When 2H-WSe₂:Cl (P63/mmc, 6.25% Se-site substitution, [Cl] = 2.0×10²¹ cm⁻³) (layered bulk crystal, periodic neutral dopants, pristine r2SCAN+rVV10 cell, no SOC) is calculated with TASK on r2SCAN+rVV10 geometries (remark: not checked against measurements), the Cl character of the CBM is 2.2 % and the minority-spin CBM minus majority-spin CBM is -0.010 eV.